Calculated properties

formula, symmetry, case, functional, remark, largest local magnetic moment (spin contribution) [μB]
ErSeO3Cl, Pnma, "(010) surface, 6.9 Å film", HSEsol, -, 2.955
KH2NiPO5, Pmn2_1, "(1 0 0)-oriented surface, 11.0 Å slab", HISS, -, 1.786
TaVO5, Pnma, "C-on-O substitution (C(O)) (site 3 of 4), sublattice concentration 1/20", DD-RSH-CAM, "doubtful: differences from other cells or methods may come from unequal k-meshes, smearings or other settings", 0.941
Li2MnBr5, Cm, -, r2SCAN meta-GGA, -, 3.867